Simulation summary

formula  symmetry  system  functional  result
AlCdInO$_4$  R3m  Ge$_{\mathrm{Al}}$, substituted fraction x = 1/4  PBE  lattice parameter a 3.380 angstrom; lattice constant c 27.44 angstrom; ⟨d⟩ from the doped site to its 5 NNs 1.905 angstrom; relative change in mean atomic volume 1.723 %
O$_8$SiSnZn$_4$  F$\bar{4}$3m  neutral V$_{\mathrm{Zn}}$, 28-atom supercell  PBE  average outward movement of the atoms coordinating the defect site 0.101 angstrom; maximum host-atom displacement 0.182 angstrom
(11$\bar{2}$0)-oriented Ag$_2$BrCl$_2$Li surface  P3m1  t$_{film}$ = 3.8 Å  PBE  E$_{vac}$ − E$_{VBM}$ 6.1 eV
AlCdGaS$_4$  I$\bar{4}$  -  LAK  conduction-band effective mass 0.29 mₑ